Calculated properties

rhombohedral Sc2ZnAl3 (space group R-3m, no. 166) by DFT-PBEsol => density of states within about 0.2 eV of the Fermi level 0.719 states/eV per atom
tetragonal ZrAl2Ge (space group I4/mmm, no. 139) by HSEsol => density of states within about 0.2 eV of the Fermi level 0.328 states/eV per atom, mean Fermi velocity 5.977 10⁵ m/s
tetragonal YRu2P2 (space group I4/mmm, no. 139) by WC => density of states within about 0.2 eV of the Fermi level 0.386 states/eV per atom
cubic PtIn4 (space group Pm-3m, no. 221) by DFT-PBEsol => density of states within about 0.2 eV of the Fermi level 0.537 states/eV per atom
Cu3Au-type VPt3, -2% strain applied along the [111] axis by LAK => density of states within about 0.2 eV of the Fermi level 0.813 states/eV per atom, spin polarisation near the Fermi level 43.82 %, largest spin moment on one atom 1.722 μB, energy relative to the unstrained cell 5.849 meV/atom, uniaxial stress, positive in tension -6.110 GPa; vs experiment: unstrained VPt3 (phase not stated): ordered moment 1 μB (for V, 1.7 K, atomically ordered)
Ti2GaN (space group P63/mmc) by r2SCAN+D3(BJ)-ATM => density of states within about 0.2 eV of the Fermi level 0.399 states/eV per atom
NiPdZn2As2 (space group P-4m2), +1.5% uniaxial strain along [100] by BEEF-vdW => density of states within about 0.2 eV of the Fermi level 0.363 states/eV per atom, energy relative to the unstrained cell 0.407 meV/atom, uniaxial stress, positive in tension 0.796 GPa
tetragonal CaMgZn2Ga (space group I-4m2, no. 119) by HSE03 => density of states within about 0.2 eV of the Fermi level 0.412 states/eV per atom, elastic constant C11 38.45 GPa, elastic constant C12 57.22 GPa, elastic constant C13 44.56 GPa, elastic constant C33 58.21 GPa, elastic constant C44 27.21 GPa